matlockite-type BaFCl (space group P4/nmm), Te substituting for Cl, 1 in 8 by DFT-PBEsol => cell spin magnetic moment 1 μB, largest on-site spin moment 0.343 μB
wurtzite CdSe (space group P63mc, No. 186), (10-10) surface, 11.2 Å film by HSE06@PBE => E_vac − E_VBM 6.2 eV [observed: CdSe (wurtzite, P63mc): ionisation energy 6.5 eV]
PtS2 (space group P-3m1, No. 164), sheet, 1 layer by DFT (LDA) => EA 4.5 eV
GaAlO3 (space group R-3), (10-11) surface, 8.1 Å film by DFT-PBE => E_vac − E_VBM 7.2 eV
Ti2CrN3 (space group Immm) by PET-OMat-S (machine-learned potential) => bulk modulus 241 GPa
β-tin Si, point defect Ga_Si, 1 in 32 by DFT-PBEsol (remark: doubtful) => mean dopant–neighbour distance over the 6 closest atoms 2.624 Å
YSc4N5 (space group I4/m), (001) surface, 4.6 Å film by DFT-PBEsol => surface formation energy 1.2 J m⁻²
MoSi4Ti (space group F222, No. 22), point defect Nb_Mo, 1 in 6 by DFT-PBEsol => substitutional energy -0.3 eV
In2ScAlO6 (space group R3) by DFT-PBEsol => bulk modulus 184 GPa
Tl2O, neutral Tl vacancy in a sheet, 36-atom cell, O-rich by MACE-MPA-0+D3(BJ) (machine-learned potential) => formation energy -0.1 eV
CoPdAs (space group Pnma) by PET-OMat-S (machine-learned potential) => bulk modulus 165 GPa
RhTi (space group R-3m, No. 166) by DFT-PBEsol => average DOS within approximately ±0.2 eV of the Fermi level 0.981 states/eV per atom, average band velocity magnitude at E_F 4.293 10⁵ m/s
hcp Ir (space group P63/mmc) by DFT-PBEsol => unit cell dimension a 2.721 Å, unit-cell parameter c 4.411 Å
Al2CuIr (space group P4/mmm, No. 123), (110) surface, 12.6 Å film by DFT-PBE (remark: doubtful) => average DOS within approximately ±0.2 eV of the Fermi level 0.355 states/eV per atom
Al4N3P (space group P3m1) by PET-MAD-S 1.6 (machine-learned potential) => lowest Γ-point phonon frequency excluding acoustic modes (imaginary reported as negative) 117.2 cm⁻¹
InO4ScZn (space group R3m, No. 160), (11-20) surface, 5.2 Å film by DFT-PBE => EA 3.8 eV